InGaZnO4 in the amorphous state, Ga atom (neighbours O at 1.85, 1.85 and 1.86 Å; H at 1.61 Å; nearest metal Zn at 2.81 Å; 1.61 Å from the defect) at an O vacancy holding one H (charge +1; as H on metal; the missing O was bonded to 2 Ga and 2 Zn; nearest metals Zn at 1.7 Å, Ga at 1.7 Å, Ga at 2.3 Å, Zn at 2.6 Å and Zn at 3.6 Å); r²SCAN (remark: such values missed their lab check; a learned potential made the glass); quadrupole coupling C_Q of ⁷¹Ga -11.0 MHz; field-gradient asymmetry η 0.85
amorphous Ga2O3, Ga atom (bonded to 4 O; 3.81 Å from the defect) at an O vacancy (charge +2; the missing O was bonded to 3 Ga; nearest metals Ga at 1.9 Å, Ga at 2.0 Å, Ga at 2.1 Å, Ga at 2.7 Å and Ga at 2.9 Å); LAK on r2SCAN geometries (remark: such values missed their lab check; a learned potential made the glass); quadrupole coupling C_Q of ⁷¹Ga 18.0 MHz